Simulation summary

compound, method, remark, result
"O2 on W(110), bare", PET-MAD (a learned potential), -, activation barrier for dissociation of O2 0.00 eV; O2 adsorption energy (dissociative) -9.49 eV
O/Ag/Au/Ag(111), the mean of r²SCAN and BEEF-vdW, -, "ΔE_ads(O, θ = 1/4 ML) -0.45 eV; work function shift at 1/4 ML coverage 1.1 eV; energy change on swapping the surface and subsurface layers under oxygen 0.14 eV atom⁻¹"
O/Ti(0001) system after a total O2 exposure of 10 L at T = 450 K, r²SCAN (VASP), -, differential adsorption energy of atomic oxygen at the coverage reached -6.36 eV; average adsorption energy per O atom -6.32 eV
oxygen on a monolayer of Pt on Pt on Ta(110) at +2% strain, PET-MAD (a learned potential), -, "ΔE_ads(O, θ = 1/4 ML) -2.81 eV; O adsorption energy (θ = 1/4 → 1/2 ML) -2.09 eV; differential O adsorption energy from 1/2 to 1 ML -0.953 eV; ω⊥ of adsorbed O at θ = 1/4 ML 346 cm-1"
"a-Zr0.50Si0.50/Si (contact sample 1, dopant: As_Si, plane 4, site 1, NN: 4 Si)", DFT-r2SCAN, -, dopant-induced volume change 1.81 Å³; energy change remaining after removal of the dopant -0.00036 eV; unrecovered volume change after removing the dopant (magnitude) 0.20 Å³
a Σ27(115) grain boundary in Rh with P in hole 1 and P in hole 2, PET-MAD (a learned potential), -, per-defect segregation energy -1.61 eV; interfacial energy of the grain boundary -1.48 J m⁻²; excess volume ΔV/A 1.32 Å
"a-Zr0.50Si0.50/Si (contact sample 2, dopant: Sn_Si, plane 4, site 1, NN: 4 Si)", DFT-r2SCAN, -, dopant-induced volume change 7.34 Å³; energy change remaining after removal of the dopant 0.00066 eV; unrecovered volume change after removing the dopant (magnitude) 0.090 Å³
"a Σ11(113) grain boundary in Cu with C for its roomy atom, in a 2-fold cell", PET-MAD (a learned potential), -, per-defect segregation energy 0.328 eV; interfacial energy of the grain boundary 0.595 J m⁻²; excess volume ΔV/A 0.670 Å
"Sb_Si defect coordinated to 1 Ge and 3 Si at site 2 in plane 3 of Si0.5Ge0.5/a-Ti0.33(Si,Ge)0.67 junction sample 4", "PET-MAD (a learned potential, unrelaxed)", -, segregation energy with respect to a bulk site -0.187 eV
"B substituting for Ge in the film of an amorphous Ti0.50(Si,Ge)0.50 contact on Si0.5Ge0.5 (site 3, 5 Ti and 2 Ge neighbors, sample 3)", "PET-MAD (a learned potential, unrelaxed)", -, segregation energy with respect to a bulk site -0.0242 eV
"Se_Si defect coordinated to 1 Ge and 3 Si at site 2 in plane 3 of Si0.5Ge0.5/a-Ti0.33(Si,Ge)0.67 junction sample 4", HSE06 + spin-orbit coupling, -, segregation energy with respect to a bulk site -1.04 eV; n-SBH change -0.206 eV
oxygen on a monolayer of Al on Ag(111), HSE06 (our DFT code), may be unconverged, work function shift at 1/4 ML coverage 0.026 eV
"a Σ19(331) grain boundary in Ir, second form", "LDA (CP2K, on a learned potential's structure)", -, specific grain boundary resistance 0.4349 fΩ m²
"a-Ti0.50Si0.50/Si (contact sample 19, dopant: In_Si, plane 2, site 2, NN: 4 Si)", "PET-MAD (a learned potential, unrelaxed)", -, segregation energy with respect to a bulk site -0.611 eV
"a-Ti0.50Si0.50/Si (contact sample 1, dopant: B_Si, plane 4, site 4, NN: 4 Si)", DFT-r2SCAN, -, dopant-induced volume change -12.3 Å³; energy change remaining after removal of the dopant 0.00046 eV; unrecovered volume change after removing the dopant (magnitude) 0.15 Å³
"Ge hopping along Si⁰-C(for Si²⁺)-O at a Si(001)/SiO2 interface, model B (entry 12: Si-Si 2.34 Å, Si-O-Si 138°) at +4.0% strain", "HSE06 (VASP, on relaxed structures)", -, formation energy with respect to the atom in crystalline silicon 2.81 eV; energy difference for the hop (final minus initial) -2.95 eV
"O2 on Pt(111) at +2% strain, with oxygen at 1/2 ML", the mean of r²SCAN and BEEF-vdW, -, activation barrier for dissociation of O2 1.5 eV; O2 adsorption energy (dissociative) -0.0563 eV; work function before O2 adsorption 6.12 eV
the insertion of B(OH) into H3Si-GeH3, "OrbMol (a learned potential, on PBE0 structures)", -, ΔE‡ for insertion 64.26 kJ mol⁻¹; reaction energy ΔE -164.84 kJ mol⁻¹; singlet–triplet splitting of the attacking species 276.15 kJ mol⁻¹
Σ9(114) boundary in molybdenum with carbon segregated to interstitial site 1, DFT-r2SCAN, -, per-defect segregation energy -2.64 eV; interfacial energy of the grain boundary 0.107 J m⁻²; excess volume ΔV/A 0.436 Å
"Sn for Si in the film (site 12, with 8 Ti and 1 Si as neighbours) at a contact of amorphous Ti0.62Si0.38 on Si, sample 1", "r²SCAN (VASP, relaxed, spin orbit: False)", -, segregation energy with respect to a bulk site 0.99 eV; n-SBH change -0.0157 eV; dopant-induced volume change 6.11 Å³
oxygen adlayer on Fe(110), PET-MAD (a learned potential), -, "ΔE_ads(O, θ = 1/4 ML) -4.84 eV; O adsorption energy (θ = 1/4 → 1/2 ML) -3.32 eV; differential O adsorption energy from 1/2 to 1 ML -2.70 eV; ω⊥ of adsorbed O at θ = 1/4 ML 483 cm-1"
"As hopping along Si⁰-Si²⁺-O at a Si(111)/SiO2 interface, model A (entry 14: Si-Si 2.33 Å, Si-O-Si 133°) at -7.0% strain", PET-MAD (a learned potential), -, formation energy with respect to the atom in crystalline silicon 3.65 eV; energy difference for the hop (final minus initial) 0.932 eV
oxygen on a monolayer of Al on Pt on Ti(0001) at +5% strain, "HSE06 (our DFT code, free layers: 2, k points: 12, layers: 4)", -, "ΔE_ads(O, θ = 1/4 ML) -4.63 eV; O adsorption energy (θ = 1/4 → 1/2 ML) -4.41 eV; differential O adsorption energy from 1/2 to 1 ML -5.16 eV; work function shift at 1/4 ML coverage -0.24 eV"
"P-doped a-Zr0.50Si0.50/Si contact sample 2 (dopant on Si site 2, layer 2, coordination: 1 Zr + 4 Si)", "PET-MAD (a learned potential, unrelaxed)", -, segregation energy with respect to a bulk site -0.189 eV